[r2SCAN meta-GGA] low-density a-InGaZnO4 (ρ = 5.53 g/cm³), Ga atom (bonded to 5 O; to 4 O without the defect; 3.21 Å from the defect) at an O vacancy holding two H (charge +2; as one H on metal and a hydroxyl; the missing O was bonded to 1 In, 1 Ga and 1 Zn; nearest metals Zn at 1.9 Å, In at 2.1 Å, Ga at 2.7 Å, Zn at 3.4 Å and Zn at 3.4 Å) (remark: such values missed their lab check; a learned potential made the glass): ⁷¹Ga quadrupole coupling constant (C_Q) = 14.8 MHz, EFG asymmetry parameter η = 0.56